Computed values

r2SCAN+U gives MoSi2O5(AsO4) (space group Ccce) a density of 3.66 g/cm³.

DFT-r2SCAN predicts that Ir4CeLa (space group R-3m) has a density of 15.49 g/cm³, an energy above competing phases of 9 meV/atom, a cohesive energy of 6.86 eV/atom and a states at Fermi level of 0.88 per eV per atom.

DFT-r2SCAN gives Sc2FeH2 (space group I4/mmm) (no spin) a density of 4.26 g/cm³, a cohesive energy of 3.73 eV/atom and a states at Fermi level of 0.529 per eV per atom.

DFT-PBE gives Na2HfO3 (sodium hafnate) (space group C2/m) a density of 5.94 g/cm³, an energy above competing phases of -125 meV/atom and a cohesive energy of 5.58 eV/atom.

DFT-PBE predicts that NiNb4P (space group P4/mcc) has a density of 8.11 g/cm³, an energy above competing phases of 55 meV/atom, a cohesive energy of 6.50 eV/atom and a states at Fermi level of 0.81 per eV per atom.

DFT-r2SCAN predicts that Na3LaAl2P4 (space group P2/m) has a density of 2.83 g/cm³, an energy above competing phases of 29 meV/atom and a cohesive energy of 3.67 eV/atom.

DFT-r2SCAN predicts that U3SiN (space group Pm-3m) has a density of 12.69 g/cm³, an energy above competing phases of 243 meV/atom, a cohesive energy of 5.72 eV/atom and a states at Fermi level of 1.08 per eV per atom.

DFT-PBE gives Sn2Au2ZrMg (space group I-42d) a density of 8.98 g/cm³, an energy above competing phases of -10 meV/atom and a cohesive energy of 3.85 eV/atom.

DFT-r2SCAN predicts that Mn4KAsS3 (space group Cmcm) has a density of 3.11 g/cm³, an energy above competing phases of 41 meV/atom and a cohesive energy of 3.82 eV/atom.

r2SCAN+rVV10 gives Ho5O5Br3Cl2 (space group P4/nmm) a density of 7.33 g/cm³ and an energy above competing phases of 1 meV/atom.

r2SCAN+rVV10 gives 12R-PbI2 (space group R-3m) a density of 6.01 g/cm³, an energy above competing phases of -732 meV/atom and a cohesive energy of 2.74 eV/atom. Experiment gives PbI2 (P-3m1) a cohesive energy of 139.7 kcal/mol, or 2.019 eV per atom. Experiment gives PbI2 (hexagonal, P-3m1) a density of 6.16 g/cm³ (298 K).

DFT-r2SCAN predicts that TiZrSr2O6 (space group I4/m) has a density of 5.28 g/cm³, an energy above competing phases of 14 meV/atom and a cohesive energy of 6.61 eV/atom.